ZrCuGaGe (space group P4/nmm) was studied in HSE06, where its mean density of states in a window of roughly ±0.4 eV centred on E_F equals 0.404 states/eV per atom.

alpha-Ti (space group P63/mmc) was studied in LDA, where its mean density of states in a window of roughly ±0.4 eV centred on E_F equals 1.412 states/eV per atom.

NbS2 (space group R-3m) was studied in GFN1-xTB (tight binding), where its mean density of states in a window of roughly ±0.4 eV centred on E_F equals 1.001 states/eV per atom.

Within HSE06, a neutral Pd interstitial in YPt2Pd (space group P4/mmm) (32-atom cell) is found to have a mean density of states in a window of roughly ±0.4 eV centred on E_F of 0.358 states/eV per atom.

Within PBEsol, a neutral Ta-on-Ti antisite (site 3 of 3) in Ti3TaWC5 (space group R3m) (40-atom cell) is found to have a mean density of states in a window of roughly ±0.4 eV centred on E_F of 0.286 states/eV per atom.

Within LDA, Ba4Ag2Ga (space group R-3m) is found to have a mean density of states in a window of roughly ±0.4 eV centred on E_F of 0.778 states/eV per atom.

LaCuP (space group Cmcm) was studied in BLYP, where its mean density of states in a window of roughly ±0.4 eV centred on E_F equals 0.624 states/eV per atom.

Within r²SCAN, Ir substituting for Co (site 1 of 4) in Fe6Co4PtNi (space group P4mm) (25% Ir) is found to have a mean density of states in a window of roughly ±0.4 eV centred on E_F of 0.638 states/eV per atom, a spin polarisation near the Fermi level of -58.39 %, a total magnetization of the cell of 26.27 μ_B and a largest local magnetic moment (spin contribution) of 3.292 μ_B.

Within PBEsol, YMn2Ge2 (space group I4/mmm) is found to have a mean density of states in a window of roughly ±0.4 eV centred on E_F of 0.589 states/eV per atom, a spin polarisation near the Fermi level of -14.54 % and a largest local magnetic moment (spin contribution) of 2.013 μ_B. Experimentally, it has an ordered moment of 2.95 μB (for Mn).

Fe at the Cu position (site 2 of 2) in Y2Cu2Te (space group P-6m2) (1 in 12) was studied in HSEsol, where its mean density of states in a window of roughly ±0.4 eV centred on E_F equals 0.508 states/eV per atom, its spin polarisation near the Fermi level equals -2.52 %, its total magnetization of the cell equals 0.476 μ_B and its largest local magnetic moment (spin contribution) equals 2.898 μ_B.

Within rSCAN, a neutral Rh vacancy in ScRhGa5 (space group P4/mmm) (28-atom cell) is found to have a mean density of states in a window of roughly ±0.4 eV centred on E_F of 0.324 states/eV per atom.

Within HSE06, Ge substituting for Ga in Y4Cu2ZnGa (space group R-3m) (1 in 4) is found to have a mean density of states in a window of roughly ±0.4 eV centred on E_F of 0.538 states/eV per atom.